Simulation summary

## diamond cubic Si (space group Fd-3m), O on Si's site, charge -1, 1 unpaired electron, O relaxed off the site, like an interstitial beside a vacancy, no free-carrier scattering
r²SCAN + T-matrix and Boltzmann transport results
remark: this method missed its lab check on dopants that give free carriers; leaves out scattering by the defect's spin or reorientation
threshold defect concentration (lowering the lattice thermal conductivity at 300 K by 10%): 3e+18 cm⁻³
threshold defect concentration (lowering the lattice thermal conductivity at 300 K by 50%): 5.1e+19 cm⁻³

## α-alumina, Be_Al, charge +3, Be relaxed off the site, no free-carrier scattering, averaged over directions
PBEsol (partly with r²SCAN force constants) + T-matrix and Boltzmann transport results
remark: the same calculation in r2SCAN missed its lab check on dopants that give free carriers; the defect's scattering is probably a little low
threshold defect concentration (lowering the lattice thermal conductivity at 300 K by 10%): 2.6e+19 cm⁻³
threshold defect concentration (lowering the lattice thermal conductivity at 300 K by 50%): 3.8e+20 cm⁻³

## zinc-blende GaAs (space group F-43m), interstitial O, charge -2, no free-carrier scattering
r²SCAN + T-matrix and Boltzmann transport results
remark: this method missed its lab check on dopants that give free carriers; the defect's scattering is probably a little low
threshold defect concentration (lowering the lattice thermal conductivity at 300 K by 10%): 8.9e+18 cm⁻³
threshold defect concentration (lowering the lattice thermal conductivity at 300 K by 50%): 1.2e+20 cm⁻³

## indium gallium zinc oxide (ZnInGaO4) (space group R3m), Zr_In, ordered model, charge +1, no free-carrier scattering, averaged over directions
PBEsol (partly with r²SCAN force constants) + T-matrix and Boltzmann transport results
remark: the same calculation in r2SCAN missed its lab check on dopants that give free carriers; the defect's scattering is probably a little low; the change in the bonds probably reaches beyond the atoms calculated; the real, disordered material conducts heat much less well
threshold defect concentration (lowering the lattice thermal conductivity at 300 K by 10%): 2.6e+20 cm⁻³

## zinc-blende indium phosphide, Ta_In, charge +2, no free-carrier scattering
HSE06 (partly with r²SCAN force constants) + T-matrix and Boltzmann transport results
remark: the same calculation in r2SCAN missed its lab check on dopants that give free carriers; the defect's scattering is probably a little low; from a small supercell, whose images affect the defect strongly
threshold defect concentration (lowering the lattice thermal conductivity at 300 K by 10%): 2.9e+18 cm⁻³
threshold defect concentration (lowering the lattice thermal conductivity at 300 K by 50%): 3.8e+19 cm⁻³

## 4H-silicon carbide, La_Si, 4H polytype, quasi-cubic (k) Si site, charge -1, no free-carrier scattering, averaged over directions
PBEsol (partly with r²SCAN force constants) + T-matrix and Boltzmann transport results
remark: the same calculation in r2SCAN missed its lab check on dopants that give free carriers; the defect's scattering is probably a little low; from a small supercell, whose images affect the defect strongly
threshold defect concentration (lowering the lattice thermal conductivity at 300 K by 10%): 1.5e+18 cm⁻³
threshold defect concentration (lowering the lattice thermal conductivity at 300 K by 50%): 2.7e+19 cm⁻³

## zinc-blende aluminum arsenide, Hf_Al, charge +1, no free-carrier scattering
PBEsol (partly with r²SCAN force constants) + T-matrix and Boltzmann transport results
remark: the same calculation in r2SCAN missed its lab check on dopants that give free carriers; the defect's scattering is probably a little low
threshold defect concentration (lowering the lattice thermal conductivity at 300 K by 10%): 1.3e+18 cm⁻³
threshold defect concentration (lowering the lattice thermal conductivity at 300 K by 50%): 3.2e+19 cm⁻³

## diamond (carbon), Fe_i, charge -2, no free-carrier scattering
PBEsol (partly with r²SCAN force constants) + T-matrix and Boltzmann transport results
remark: the same calculation in r2SCAN missed its lab check on dopants that give free carriers; from a small supercell, whose images affect the defect strongly
threshold defect concentration (lowering the lattice thermal conductivity at 300 K by 10%): 8.5e+17 cm⁻³
threshold defect concentration (lowering the lattice thermal conductivity at 300 K by 50%): 1.1e+19 cm⁻³